{"compound": "Si2CN4", "space_group": "Aea2", "system": "+1.2% uniaxial strain along [100]", "method": "HSE06", "calculated band gap [eV]": 5.76}
{"compound": "LiCu2BiS4", "space_group": "I-42m", "method": "PBEsol", "density of states within about 0.4 eV of the Fermi level [states/eV per atom]": 0.535, "shear modulus (Hill average) [GPa]": 14.90, "Young's modulus (Hill average) [GPa]": 41.01, "elastic constant C11 [GPa]": 66.95, "elastic constant C12 [GPa]": 46.03, "elastic constant C13 [GPa]": 49.35}
{"compound": "Nb2Fe3Sn2", "space_group": "R3m", "method": "GW (G0W0@HSE06)", "calculated smallest direct gap [eV]": 0.574}
{"compound": "Bi2S2Se", "space_group": "R-3m", "system": "-0.8% uniaxial strain along [1-100]", "method": "PET-OMat-S+D3(BJ) (machine-learned potential)", "energy relative to the unstrained cell [meV/atom]": 0.302, "uniaxial stress, positive in tension [GPa]": -0.444}
{"compound": "Ba2ZrNbO6", "space_group": "Fm-3m", "method": "r2SCAN", "density of states within about 0.2 eV of the Fermi level [states/eV per atom]": 0.221}
{"compound": "MnCo2Sn", "space_group": "Fm-3m", "system": "+3% biaxial strain in the (001) plane, other dimensions held", "method": "HSE06", "remark": "doubtful; without LO-TO splitting", "top optical phonon [cm⁻¹]": 205}
{"compound": "CaIrAl4Si2", "space_group": "P4/mmm", "method": "PBEsol", "density of states within about 0.2 eV of the Fermi level [states/eV per atom]": 0.203, "shear modulus (Hill average) [GPa]": 52.67, "Young's modulus (Hill average) [GPa]": 134.3, "elastic constant C11 [GPa]": 161.0, "elastic constant C12 [GPa]": 65.43, "elastic constant C13 [GPa]": 67.28}
{"compound": "D022 VNi3", "system": "+0.8% uniaxial strain along [001]", "method": "HSE06", "calculated band gap [eV]": 0.00}